DFT results

Within r²SCAN+rVV10, initially bare RuAl(110), after adsorbing 16.0 Br per nm² (1.00 nm² cell) (remark: a rebuilt layer, which a real surface needn't reach; from a provisional projection; r2SCAN+rVV10's magnetism here may be an artefact) is found to have a mean Br-Al ICOHP for added Br bonded to 1 Al of -6.46 eV and an average Br–Al ICOBI of added Br atoms coordinated to 1 Al of 0.91.